First-principles data

## Al(CH3)I2* dissociation to Al(CH3)I* + I* at the (110) surface of molybdenum
r2SCAN+rVV10//rev-vdW-DF2 results
remark: the same calculation in rev-vdW-DF2 missed its lab check
saddle-point energy with respect to the gaseous reactant: -4.34 eV

## hydrogen interstitial (H_i) in amorphous Ga-Zn oxide with Ga:Zn = 1:1, charge +1, H bonded to an O whose Zn neighbours lie at 1.94, 2.08, 2.20 Å, next O at 2.42 Å from the H
r²SCAN results
remark: a learned potential made the glass; this method's wavenumbers just missed their lab check
harmonic wavenumber of the O–H stretching mode: 3688 cm-1
d(O–H): 0.968 Å
Bader charge of the hydrogen atom: 0.57 e

## ZB gallium(III) arsenide, oxygen-vacancy pair (O_As–V_As), total magnetic moment 1 μB for q = +1 and 0 μB for q = 0, metastable configuration at q = +1
HISS + one-dimensional multiphonon theory with HSE06 coupling results
remark: one charge is never the lowest (negative U); one vibration describes it poorly; from an extrapolated curve; such values missed their lab check badly, and real capture can be far faster
direct multiphonon hole capture cross-section at 300 K, charge state 0: 7.9e-15 cm²

## niobium mononitride [No. 187], Cl at a vacancy trap on the N sublattice, 6 Nb and 8 N around the Cl atom, energy to form the vacancy counted, Cl2 gas as the Cl source, removed N placed in a pure N reservoir
RPBE on rescaled r2SCAN geometries results
remark: not checked against measurements
solution energy E_sol excluding zero-point energy: 4.26 eV
ΔE_sol (with r2SCAN ZPE correction): 4.32 eV

## free-standing (101) slab of polar orthorhombic (Pca21) Hf0.5Zr0.5O2 with 8 cation layers, spontaneous polarization along c, Hf/Zr/Hf/Zr plane sequence, top and bottom surfaces each with 3 H2O added per 37 Å²
r2SCAN+rVV10 results
remark: not checked against measurements; includes the effect of the field from its faces' net charge; it may have no barrier to the lower form; only metastable
slab energy in excess of the bulk crystal and free H2O at 0 K, divided by the total area of both surfaces: 0.061 J m-2
energy above the monoclinic bulk (space group P21/c), with H2O referenced to the free molecule at 0 K: 56.1 meV per cation
energy relative to the most stable structure found for this film: 88 meV per cation

## an O vacancy with added N near the interface of amorphous ZrO2 on amorphous SiO2, 1.2 Å into the amorphous ZrO2 from interface 1
HSE results
remark: one site in one model
spin-only total magnetic moment of the supercell, charge state 0: 1 μ_B
shortest bond distance from the N atom, to a neighbouring Zr, charge state 0: 2.151 Å
IAO partial charge on N (charge state 0): -0.70 e
largest Hirshfeld-projected spin on any one atom, an N atom, charge state 0: 0.75 μ_B

## reactant complex of the gas-phase oxygen transfer MoBr4 + N2O → MoOBr4 + N2, S = 1
r2SCAN-D4//ωB97X-D3(BJ) results
remark: not checked against measurements
relative enthalpy ΔH at 298 K (isolated reactants taken as zero): -7.2 kJ mol⁻¹

## isolated slab with 6 metal-atom layers built from bulk P21/c Hf0.5Zr0.5O2 in the (-111) orientation, Hf/Zr alternating plane by plane, clean surfaces, 2 substitutional Sc at Hf sites with 1 O vacancy in a 44 Å² lateral cell, dopants in the second cation layer from the surface
r2SCAN+rVV10 results
remark: not checked against measurements; includes a move of the O vacancy to the surface
site-averaged scandium effective coordination number: 6.6
mean Sc bond distance: 2.171 Å
average Bader charge of Sc: 2.12 e
nearest-neighbor Sc–Sc distance: 3.39 Å
closest Sc-to-O-vacancy distance: 4.50 Å
bond-vector change averaged over bonds far from the dopants: 0.05 Å

## amorphous In2O3 (a-In2O3), H atom (neighbours In at 1.92 Å (which has 6 O), In at 1.93 Å (5 O); nearest O at 2.41 and 2.60 Å) at an O vacancy with one H 3.8 Å away (charge -1; as H on metal; the missing O was bonded to 3 In; the metals nearest to the vacant site are In at 1.8 Å, In at 1.9 Å, In at 2.2 Å, In at 3.5 Å and In at 3.5 Å)
r²SCAN results
remark: such values missed their lab check, which had only other elements; a learned potential made the glass; it may ionize in a larger cell; metals trap two of the electrons, and in HSE06 such forms are almost never as stable as charge +1
C_Q (e²qQ/h) of ²H: 0.043 MHz
EFG asymmetry parameter η: 0.45

## a-InGaO (In:Ga = 1:5), Ga atom (with a share of the trapped electrons; neighbours O at 1.97, 2.00, 2.08 and 2.10 Å; nearest metal Ga at 2.52 Å; 1.55 Å from the defect) at an O vacancy with one H 2.2 Å away (charge -1; as H on metal; the missing O was bonded to 3 Ga; the metals nearest to the vacant site are Ga at 1.5 Å, Ga at 1.6 Å, Ga at 2.2 Å, In at 3.2 Å and Ga at 3.4 Å)
HSE06 ΔSCF on r2SCAN geometries results
remark: not checked against measurements; a learned potential made the glass; metals trap two of the electrons, and in HSE06 such forms are almost never as stable as charge +1; without the cell's charged background, about 0.2 eV higher per unit of positive charge
ΔBE(Ga 2p) relative to the Ga mean in the defect-free film: -0.23 eV

## the aqueous conversion of [Mo(C2H4NO2)(H2O)4]²⁺ (octahedral, quartet, ligand bound by 1 amine N and 1 carboxyl O) to [Mo(C2H5NO2)(OH)(H2O)4]²⁺ (octahedral, quartet, ligand bound by 1 carboxyl O, protonated at amine N), balanced by liquid water; ligand, in any protonation state: glycinate
ωB97M-V/SMD//B3LYP-D4 with no outer waters results
remark: not checked against measurements
ΔG°(25 °C): 15.1 kJ mol⁻¹

## bilayer of GaSe-type GaInSe2 (Se-In-Ga-Se from the bottom) on GaSe-type GaInSe2 (Se-Ga-In-Se from the bottom) sliding from AbbA BccB to AbbA CaaC stacking, anion positions in capital letters, lowest atomic plane first
optB86b-vdW results
remark: not checked against measurements; sensitive to the choice of valence shells
shear domain-wall energy per unit length in the FK model: 0.622 eV/nm
γDW (tensile, Frenkel-Kontorova): 1.018 eV/nm
Frenkel–Kontorova width of a tensile-type domain wall: 6.28 nm

## borosilicate glass (Si30B8O72 model, Si:B = 15:4), one triplet O2 molecule, at one cell's bottleneck, in a ring of 6 Si, 2 B and 8 O atoms, centred 2.05 Å from the nearest atom of the undisturbed glass, closest contact O to O 2.43 Å
transition-state theory on r2SCAN+rVV10 results
remark: not checked against measurements; the glass is a bond-switching model; the search can miss sites where the gas takes an electron or reacts; uncertain by an order of magnitude or more; a real film may be far more permeable
decadic logarithm of the gas permeability coefficient in mol·m⁻¹·s⁻¹·Pa⁻¹ for that cell at infinite dilution and 25 °C: -28.8
decadic logarithm of the gas permeability coefficient in mol·m⁻¹·s⁻¹·Pa⁻¹ for that cell at infinite dilution and 200 °C: -23.8
decadic logarithm of the gas permeability coefficient in mol·m⁻¹·s⁻¹·Pa⁻¹ for that cell at infinite dilution and 400 °C: -21.2
decadic logarithm of the gas permeability coefficient in mol·m⁻¹·s⁻¹·Pa⁻¹ for that cell at infinite dilution and 900 °C: -18.4

## ordered Ga0.25Al0.75P [No. 215], boron at an interstitial site, alloy with ordered site occupancies
HSE results
remark: a lower state may be missing; this method missed its lab check
highest stable defect charge state: 3 e
lower end of the stable charge-state range: -1 e

## amorphous In-Zn oxide (In:Zn = 2:1), Zn atom (bonded to 4 O at 1.93 to 2.03 Å) (the higher in coupling of 2 such), defect-free, quenched sample 4
HSE06 on r2SCAN geometries results
remark: such values missed their lab check; a learned potential made the glass; the sign means little, as η is near 1
⁶⁷Zn quadrupolar coupling constant C_Q: 17.2 MHz

## Al(CH3CH(CH2)CH3)3 adsorbed on Al/Sc-terminated Al3Sc(111) precovered with 3.4 N(CH3)2 per nm², A = 2.03 nm²
rev-vdW-DF2 results
remark: this method missed its lab check on clean surfaces; it binds differently on the clean surface
shift in adsorption energy vs. the clean surface (positive if weaker): 1.11 eV